DFT results

substitutional C on the Si site near the interface of nitrided SiO2 on 4H-SiC(11-20) (4H-SiC region, 6.8 Å from interface no. 1, 4 C in the site's first coordination shell) was studied in TASK (remark: one site in one model; shallow levels aren't counted), where its stable charge across the gap of 4H-SiC equals 0.00 e.